V_C near the interface of SiO2 on polar 4H-SiC surfaces (interface model 3) (3.8 Å from the SiO2/4H-SiC(0001) interface (Si face, interface 1), on the SiC side, site bonded to 4 Si) was studied in TASK (remark: one site in one model; shallow levels aren't counted), where its stable charge with the Fermi level at the VBM of 4H-SiC equals 2 e and its stable charge with the Fermi level at the CBM of 4H-SiC equals -2 e.